Crystal & Case & Theory & Remark & Distance from the attacked Si to the leaving O [Å] & Distance from the attacked Si to the molecule's N [Å] & Distance from the molecule's N to the transferred H [Å] & Distance from the leaving O to the transferred H [Å] \\
\hline
F-doped silicon oxide (SiOF) with 7 at.% F (amorphous Si$_{36}$F$_{8}$O$_{68}$ model) & reaction Si-O + NH3 → Si-NH2 + H-O of one molecule with one Si-O bond, at one 1.63 Å bond picked for a low transition state and for a low product, with the attacked Si bonded to 4 O, and the leaving O to 2 Si at an angle of 123° to the bond, with the molecule beside it, before it reacts & r²SCAN+rVV10 & the glass is a bond-switching model; other bonds change too & 1.63 & 4.18 & 1.02 & 2.43 \\
porous organosilicate glass (SiCOH) with two methyl groups to three Si (modelled as Si27C18O45H54) & reaction Si-O + NH3 → Si-NH2 + H-O of one molecule with one Si-O bond, at one 1.64 Å bond picked for a low transition state, with the attacked Si bonded to 3 O and 1 C, and the leaving O to 2 Si at an angle of 128° to the bond, with the molecule beside it, before it reacts & r²SCAN+rVV10 & the glass is a bond-switching model & 1.66 & 3.84 & 1.02 & 3.48 \\